1. Si2GeN4 in P21/m: GFN1-xTB (tight binding) average electron effective mass 0.96 m0